DFT results

K2AuAgO4 (potassium gold silver oxide) [Pm] was studied in PBE0, where its theoretical widest gap near the Fermi level equals 3.137 eV and its theoretical gap between filled and empty levels equals 3.137 eV.